Within rMS-RPBEl, Ga4Mn8Ta3Ti (space group Pm-3m) (remark: doubtful) is found to have a magnetization M of 0.6 μB per atom.